Calculations on Sc₃As₂S (Immm, No. 71) with GGA-PBEsol yield a min. optical phonon freq. at Γ (imag. as negative) of 111.0 cm⁻¹.

Calculations on RhPt₂Zn (R3̄m, No. 166) with GGA-PBEsol yield a min. optical phonon freq. at Γ (imag. as negative) of 58.81 cm⁻¹.

Calculations on Mo2RhNi (Pmmm) with GGA-PBEsol yield a min. optical phonon freq. at Γ (imag. as negative) of 131.0 cm⁻¹.

With GGA-PBEsol, we obtain for Mn₂Rh₃Ge (Cmmm, No. 65) a min. optical phonon freq. at Γ (imag. as negative) of 100.8 cm⁻¹.

Calculations on Ba₂SrSn₂Sb₄ (C2/m, No. 12) with PET-OMat-S (machine-learned potential) yield a min. optical phonon freq. at Γ (imag. as negative) of 37.06 cm⁻¹.

Calculations on Ti₂Ru₅Al₃ (P2/m, No. 10) with PET-OMat-S (machine-learned potential) yield a min. optical phonon freq. at Γ (imag. as negative) of 131.0 cm⁻¹.

With PET-OMat-S (machine-learned potential), we obtain for La3IrSn3Ge2 (P-62m) a min. optical phonon freq. at Γ (imag. as negative) of 39.44 cm⁻¹.

Calculations on Sr5CaZn4 (P4/mmm) with PET-OMAD-S (machine-learned potential) yield a min. optical phonon freq. at Γ (imag. as negative) of 30.67 cm⁻¹.

Calculations on LaCoAs₂ (P4/nmm, No. 129) with r2SCAN meta-GGA (remark: doubtful) yield a min. optical phonon freq. at Γ (imag. as negative) of 24.74 cm⁻¹.

Calculations on Rh₂ZnB (Cmcm, No. 63) with PET-OMat-S (machine-learned potential) yield a min. optical phonon freq. at Γ (imag. as negative) of 110.1 cm⁻¹.

With GGA-PBEsol, we obtain for Ti2AgAl3 (P3m1) a min. optical phonon freq. at Γ (imag. as negative) of 54.94 cm⁻¹.

With rigid-ion Morse (force field), we obtain for Mg2Sn2GeO8 (C2/m) a min. optical phonon freq. at Γ (imag. as negative) of 81.26 cm⁻¹.

With rVV10, we obtain for AuBi₂F₁₂ (P1̄, No. 2) a min. optical phonon freq. at Γ (imag. as negative) of 35.99 cm⁻¹.

Calculations on Sb₂SSe₂ (R3̄m, No. 166) with rev-vdW-DF2 yield a min. optical phonon freq. at Γ (imag. as negative) of 50.20 cm⁻¹.

With PET-MAD-S 1.6 (machine-learned potential), we obtain for TaIr₂Ga (I4/mmm, No. 139) a min. optical phonon freq. at Γ (imag. as negative) of 110.2 cm⁻¹.

With GGA-PBEsol, we obtain for TiRu₃RhAl₃ (P4mm, No. 99) a min. optical phonon freq. at Γ (imag. as negative) of 94.62 cm⁻¹.